Computed values

the reaction BH3* → BH2* + H* on Rh(211) precovered with 1.7 acac per nm², 1.78 nm² cell, acac: acetylacetonate
functional: rev-vdW-DF2
B-H distance in the transition state (breaking bond): 1.75 Å
magnitude of the transition state's imaginary frequency (rigid slab): 333 cm-1
net Bader charge on the adsorbate in the transition state: -0.10 e
zero-point correction to the forward barrier: -0.10 eV